Calculated properties

Ni5Co (space group P-6m2), (11-20)-oriented surface, 7.3 Å thick film by DFT-PBEsol → work function 4.6 eV
SrCu3Ge2 (space group C2/m), (100) surface, 7.1 Å film by r2SCAN+D3(BJ)+SOC → work function 3.7 eV